Calculated properties

| formula | system | theory | remark | result |
|---|---|---|---|---|
| gaseous SnMe3(NEt2)⁻ | doublet, anion of: (diethylamido)trimethyltin | ωB97X-D3(BJ) | the ion is at best metastable | highest methyl ligand spin population (Hirshfeld) 0.22; Hirshfeld spin population on the NEt2 ligand 0.28 |
| gaseous InMe2(OH)⁻ | doublet, anion of: hydroxodimethylindium | ωB97X-D3(BJ) | - | highest methyl ligand spin population (Hirshfeld) 0.12; spin population (Hirshfeld) of the hydroxido ligand 0.06 |
| gaseous GeMe2(OMe) | name: methoxodimethylgermanium | ωB97X-D3(BJ) | - | highest methyl ligand spin population (Hirshfeld) 0.11; integrated spin density on the MeO moiety (Hirshfeld partitioning) 0.11 |
| gaseous SnMe3(vinyl)⁺ | doublet, cation of: trimethyl(vinyl)tin | ωB97X-D3(BJ) | - | highest methyl ligand spin population (Hirshfeld) 0.73; spin population on the CH=CH2 group (Hirshfeld) 0.07 |
| gaseous SiMe2Cl2⁺ | doublet, cation of: dichlorodimethylsilane | ωB97X-D3(BJ) | - | highest methyl ligand spin population (Hirshfeld) 0.62; unpaired spin population on each chlorine from Hirshfeld analysis 0.08 |
| gaseous AlMe2Br⁺ | doublet, cation of: bromodimethylaluminium | ωB97X-D3(BJ) | - | highest methyl ligand spin population (Hirshfeld) 0.69; Hirshfeld spin density on Br 0.05 |